| crystal | symmetry | case | functional | remark | result |
|---|---|---|---|---|---|
| PtSi | No. 140 | (100) surface, 8.2 Å thick film | DFT-HSE06 | doubtful: it includes the strain energy of another functional's geometry | surface energy γ 1.4 J m⁻² |
| La2ZnSi | No. 11 | (010) surface, 10.3 Å thick film | r²SCAN+SOC | - | work function Φ 2.8 eV |
| V3C | No. 63 | (010) surface, 12.6 Å thick film | HISS | - | computed band-gap energy 0.0 eV |
| In4GaAl3Sb8 | No. 42 | neutral antisite In on the Al sublattice (In(Al)) (site 1 of 2), 32 atoms/cell | DFT-r2SCAN | - | avg. 1NN radial relaxation around the defect (+ outward, − inward) 0.115 Å; largest displacement magnitude among host-lattice atoms 0.118 Å |
| Ca2Au3Ga4Al | P-4m2 | neutral Ca vacancy, 30-atom cell | DFT-PBEsol | - | D(E) averaged from about 0.4 eV below to about 0.4 eV above E_F 0.433 states/eV per atom |
| MoRu3Al2 | No. 123 | substitutional Ge impurity at the Al site (Ge(Al)), sublattice concentration 1/8 | r²SCAN+rVV10 | - | D(E) averaged from about 0.4 eV below to about 0.4 eV above E_F 0.538 states/eV per atom |
| Sc4Rh7Ge6 | Im-3m | - | DFT-HSE06 | - | D(E) averaged from about 0.4 eV below to about 0.4 eV above E_F 0.330 states/eV per atom |
| Ti2Mo3Si4 | P21/c | Al substituting for Si (next to 4 Mo, 1 Si and 4 Ti), 1 in 16 | DFT-HSE06 | - | substitutional energy 0.7 eV |
| Ti3Co4Zn | No. 166 | substitutional Nb impurity at the Ti site (Nb(Ti)) (14-fold site), sublattice concentration 1/12 | DFT-r2SCAN | - | substitutional energy 0.6 eV |
| Pd2Zn5 | No. 127 | (100) surface, 4.4 Å thick film | DFT-HSE06 | doubtful: it includes the strain energy of another functional's geometry | surface energy γ 1.1 J m⁻² |
| LaScPt2Ge2 | No. 164 | (10-10) surface, 3.8 Å thick film | DFT-PBEsol | - | surface energy γ 1.8 J m⁻² |
| BiSb3Te6 | - | thin (010)-oriented layer, approximately 8 Å thick, indexed in the ordered unit cell, with S on the outermost Te sites | DFT-HSE06 | - | electron affinity χ 4.2 eV |
| Pd3NiSe4 | No. 84 | neutral Ni interstitial (Ni(i)), 32 atoms/cell | DFT-HSE06 | doubtful: the average over energy may be far from the value at the Fermi level itself, and can even change the other way | D(E) averaged from about 0.4 eV below to about 0.4 eV above E_F 0.104 states/eV per atom |
| Sr19LaPd8In4 | No. 8 | - | mBEEF | - | D(E) averaged from about 0.4 eV below to about 0.4 eV above E_F 0.567 states/eV per atom |
| V4MoRh5 | No. 123 | - | DFT-HSE06 | - | D(E) averaged from about 0.4 eV below to about 0.4 eV above E_F 0.746 states/eV per atom; Hill shear modulus 106.5 GPa; Hill-averaged Young's modulus 283.1 GPa; elastic constant C11 469.6 GPa; elastic constant C12 168.8 GPa; elastic constant C13 188.7 GPa |
| CaScAu4Al2 | No. 166 | neutral antisite Sc on the Ca sublattice (Sc(Ca)), 32 atoms/cell | DFT-r2SCAN | - | D(E) averaged from about 0.4 eV below to about 0.4 eV above E_F 0.388 states/eV per atom |